Simulation summary

When an S atom (bonded to H and C, and to Co of the surface) of intact adsorbed EtSH on adsorbate-free (111) surface of CoSi2 with Si/Co/Si as its top three atomic layers (adsorption density 0.91 nm⁻²) is calculated with r²SCAN ΔSCF on r²SCAN+rVV10 geometries (remark: its lab check passed, but had no case like this), the core-level S 2p3/2 binding energy (from the Fermi level, calibrated to one measured line) is 163.55 eV.

When an S atom (bonded to 3 Rh of the surface) of adsorbed atomic S on uncovered (111) face of rhodium (adsorption density 1.01 nm⁻²) is calculated with r²SCAN ΔSCF on r²SCAN+rVV10 geometries, the core-level S 2p3/2 binding energy (from the Fermi level, calibrated to one measured line) is 161.56 eV.

We ran RPBE ΔSCF on r²SCAN+rVV10 geometries on an S atom (in C2H5S; bonded to C, and to 3 Co of the surface) of the adsorbed product of the step EtSH → SEt* + H* (EtSH dissociates at a bond to H) on uncovered (0001) face of cobalt (adsorption density 1.19 nm⁻²) (remark: its lab check passed, but had no case like this; the product may have lower forms) and found that its core-level S 2p3/2 binding energy (from the Fermi level, calibrated to one measured line) is 162.21 eV.

We ran RPBE ΔSCF on r²SCAN+rVV10 geometries on an S atom (in OS; bonded to O, and to 2 Ru of the surface) of reacted SOCl2 (split into OS (on Al and Ru) and 2 × Cl (on Al and Ru)) on clean (110) surface of RuAl (adsorption density 1.00 nm⁻²) (remark: its lab check passed, but had no case like this; other products may be lower) and found that its core-level S 2p3/2 binding energy (from the Fermi level, calibrated to one measured line) is 163.05 eV.

When an S atom (bonded to 2 H, and to Al of the surface; donating an H bond to O) of intact adsorbed H2S on clean amorphous Al2O3 (adsorption density 0.90 nm⁻²) is calculated with HSE06 ΔSCF on r²SCAN+rVV10 geometries (remark: its lab check passed, but had no case like this; one small patch, and a learned potential made the glass; at best metastable, as a reacted form is lower), the core-level S 2p3/2 binding energy (from the vacuum level of the adsorbate-free surface, calibrated to one measured line) is 170.66 eV.

When an S atom (bonded to 3 O and C) of intact adsorbed MeSO3H on clean (100) surface of TiN (adsorption density 0.86 nm⁻²) is calculated with RPBE ΔSCF on r²SCAN+rVV10 geometries (remark: its lab check passed, but had no case like this; at best metastable, as a reacted form is lower), the core-level S 2p3/2 binding energy (from the Fermi level, calibrated to one measured line) is 169.44 eV.

We ran r²SCAN ΔSCF on r²SCAN+rVV10 geometries on a surface S atom (bonded to H and Zn, and to Hf of the adsorbate; accepting an H bond from S, donating an H bond to S; level with the adsorbate-free surface's top heavy atom) beside the adsorbed product of the step S-H* + Hf(NMe2)4 → S-Hf(NMe2)3* + HNMe2 on zinc-blende ZnS(110), with one H2S for each top Zn, a third of them split into SH and H (adsorption density 0.82 nm⁻²) (remark: its lab check passed, but had no case like this; the surface is metastable, as it has a lower form; the product may have lower forms) and found that its core-level S 2p3/2 binding energy (from the vacuum level of the adsorbate-free surface, calibrated to one measured line) is 166.64 eV, its core-level S 2p3/2 binding-energy shift (relative to the substrate's own line) is 0.27 eV, its initial-state part of the S 2p3/2 shift (relative to the substrate's own line) is -0.26 eV and its final-state (screening) part of the S 2p3/2 shift (relative to the substrate's own line) is 0.53 eV.

When an S atom (bonded to H and C, and to Si of the surface) of intact adsorbed BuSH on dried amorphous SiO2, with strained, exposed Si and 1.4 free OH per nm² (coverage 0.69 per nm²) is calculated with PBEsol ΔSCF on r²SCAN+rVV10 geometries (remark: its lab check passed, but had no case like this; one small patch, and a learned potential made the glass; the surface is metastable, as it has a lower form), the core-level S 2p3/2 binding energy (from the vacuum level of the adsorbate-free surface, calibrated to one measured line) is 170.75 eV.

We ran HSE06 ΔSCF on r²SCAN+rVV10 geometries on an S atom (in COS; bonded to C, and to Si of the surface) of reacted COS (inserted into a surface Si-Si bond) on H-terminated Si(100)-(2×1) (one H per dimer atom) (adsorption density 0.85 nm⁻²) (remark: its lab check passed, but had no case like this; other products may be lower) and found that its core-level S 2p3/2 binding energy (from the vacuum level of the adsorbate-free surface, calibrated to one measured line) is 166.78 eV.

We ran PBEsol ΔSCF on r²SCAN+rVV10 geometries on an S atom (bonded to H and C, and to Cu of the surface) of intact adsorbed MeSH on uncovered (111) face of copper (adsorption density 1.14 nm⁻²) (remark: its lab check passed, but had no case like this) and found that its core-level S 2p3/2 binding energy (from the Fermi level, calibrated to one measured line) is 163.70 eV.

We ran RPBE ΔSCF on r²SCAN+rVV10 geometries on an S atom (bonded to 3 O and C) of intact adsorbed MeSO3H on Ru(0001), with a quarter layer of O in hcp hollows (2×2) (coverage 0.99 per nm²) (remark: its lab check passed, but had no case like this; at best metastable, as a reacted form is lower) and found that its core-level S 2p3/2 binding energy (from the Fermi level, calibrated to one measured line) is 168.16 eV.

When an S atom (bonded to H and C, and to Hf of the surface; accepting an H bond from N) of intact adsorbed EtSH on aminated m-HfO2(001) surface with bridging NH2 and bridging OH coverages of 3.8 and 3.8 nm⁻², respectively (adsorption density 0.95 nm⁻²) is calculated with HSE06 ΔSCF on r²SCAN+rVV10 geometries (remark: its lab check passed, but had no case like this; the surface is metastable, as it has a lower form), the core-level S 2p3/2 binding energy (from the vacuum level of the adsorbate-free surface, calibrated to one measured line) is 168.63 eV.